At the r²SCAN+rVV10 with HSE06 band edges level, B2 NdHg(100) on top of monoclinic Li3TaO4(001) (remark: this method failed a lab check: a barrier's change between two metals on one substrate; 4f levels left out) shows an n-type Schottky barrier of 1.08 eV and a p-type Schottky barrier of 5.07 eV.

According to r2SCAN meta-GGA, TiN on InAlAs2(110) has a γ_int of 1.75 J/m2.

According to r²SCAN with HSE06 band edges, La2Sn5/Si(110) (remark: this method failed its lab check) has an n-type Schottky barrier of 0.72 eV and a p-type Schottky barrier of 0.40 eV.

According to r²SCAN+rVV10, cubic LuS(100) on hexagonal CaIn2P2(10-10) (remark: this method failed a lab check: work of separation) has an interfacial work of separation of 0.66 J/m2.

According to r²SCAN with hybrid band edges, the a-Zr0.7Ti0.3O1.71N0.19–4H-SiC interface (remark: a learned potential made the glass) has a hole barrier height of 1.497 eV.

At the a dielectric-dependent hybrid+SOC level, the Ba0.5Pb0.5HfO3/Sr0.5Pb0.5Hf0.75Sn0.25O3 heterojunction, coherently strained to (001)-oriented Sr0.5Pb0.5Hf0.75Sn0.25O3 shows a hole barrier from Ba0.5Pb0.5HfO3 into Sr0.5Pb0.5Hf0.75Sn0.25O3 of -0.163 eV, a calculated band gap Eg of Ba0.5Pb0.5HfO3 of 4.350 eV and a calculated band gap Eg of Sr0.5Pb0.5Hf0.75Sn0.25O3 of 4.365 eV.

According to r²SCAN+rVV10 with HSE06 band edges, monoclinic TaSb2(10-1) on top of hexagonal MoS2(0001) (remark: this method failed a lab check: a barrier's change between two metals on one substrate) has an n-type Schottky barrier of 0.78 eV and a p-type Schottky barrier of 0.67 eV.

According to r²SCAN+rVV10, an Au(111) coating on Ca-terminated CaZrO3(010) (remark: this method failed a lab check: a work of adhesion's change between two substrates) has an interfacial work of separation of 0.89 J/m2, a work of adhesion (capped at twice the metal surface energy) of 0.89 J/m2 and a contact angle of 106 degrees.

According to a dielectric-dependent hybrid+SOC, the SrHf0.25Ge0.75O3/SrGeO3 heterojunction, coherently strained to (001)-oriented SrHf0.25Ge0.75O3 has a hole barrier from SrHf0.25Ge0.75O3 into SrGeO3 of -0.183 eV, a calculated band gap Eg of SrHf0.25Ge0.75O3 of 4.681 eV and a calculated band gap Eg of SrGeO3 of 2.303 eV.

According to r²SCAN+rVV10 with HSE06 band edges, cubic Fe3O4(100) on top of cubic MgSe(100) (remark: this method failed a lab check: a barrier's change between two metals on one substrate) has an n-type Schottky barrier of 1.04 eV and a p-type Schottky barrier of 1.49 eV.

According to r2SCAN meta-GGA, a film of crystalline MoNbN2 on a-ZrO2, with 2 O/nm² at the interface (remark: a learned potential made the glass) has a work function of the separated electrode of 5.157 eV and an unrelaxed work of adhesion of 3.963 J/m2.

According to r2SCAN meta-GGA, a film of crystalline HfWN2 on a-HfO2 (remark: a learned potential made the glass) has a work function of the separated electrode of 4.389 eV and an unrelaxed work of adhesion of 1.486 J/m2.

At the r²SCAN+rVV10 level, cubic CdS(110) on B3 BeTe(110) shows an interfacial work of separation of 1.35 J/m2, a minimum atom–atom separation across the interface of 2.07 Å and an interfacial dipole of -0.13 eV.

According to r2SCAN meta-GGA, the a-P0.8La0.2O2.3–GaN interface (remark: a learned potential made the glass) has a ρ (insulator) of 2.716 g cm⁻³ and an electronic dielectric constant of the gate insulator of 2.275.

According to r²SCAN+rVV10 with HSE06 band edges, HfO2(011) [Pbca] on monoclinic Ta2O5(100) has a hole barrier from HfO2 into Ta2O5 of 0.28 eV and an electron barrier from Ta2O5 into HfO2 of 1.61 eV.

According to r²SCAN+rVV10, cubic TiPtGe(110) on rhombohedral RbErO2(10-14) has an interfacial work of separation of 1.30 J/m2, a closest atomic contact across the interface of 1.87 Å and an interfacial dipole of 3.29 eV.

According to r²SCAN+rVV10, rhombohedral Sb(0001) on CaCu5-type YCo5(0001) has an interfacial work of separation of 2.54 J/m2, a closest atomic contact across the interface of 2.61 Å and a ΔΦ (Sb relative to YCo5) of -0.39 eV.

At the r2SCAN meta-GGA level, WP2/CdZnTe2(001) shows a γ_int of 1.65 J/m2.

At the r²SCAN+rVV10 with HSE06 band edges level, cubic InAs(100) on hexagonal YCuO2(11-22) shows a hole barrier from InAs into YCuO2 of 1.03 eV and an electron barrier from YCuO2 into InAs of -2.61 eV.

At the r²SCAN+rVV10 with HSE06 band edges level, orthorhombic Ag2SO4(011) on orthorhombic Bi2S3(100) shows a hole barrier from Ag2SO4 into Bi2S3 of -0.05 eV.

According to r2SCAN meta-GGA, Ni2In3/ZnS(001) has a γ_int of 0.69 J/m2.

At the r²SCAN+rVV10 level, a Cd(0001) coating on TiSi-terminated Ti5Si3(0001) shows an interfacial work of separation of 1.76 J/m2, a work of adhesion (capped at twice the metal surface energy) of 0.92 J/m2, a contact angle of 0 degrees and an interface distance d_int of 2.65 Å.

According to r²SCAN+rVV10 with HSE06 band edges, P6/mmm LaGa2(10-11) on Pnma Sb2Se3(100) (remark: this method failed a lab check: a barrier's change between two metals on one substrate) has an n-type Schottky barrier of 0.22 eV and a p-type Schottky barrier of 1.12 eV.

According to r²SCAN+rVV10, hexagonal TaS2(0001) on cubic SrTe(100) (remark: this method failed a lab check: work of separation) has an interfacial work of separation of 0.48 J/m2.